| Formula | Space group | System | Method | Relative volume change [%] |
|---|---|---|---|---|
| hexagonal HfRhGe | P-62m | at 8 GPa | r2SCAN meta-GGA | -3.712 |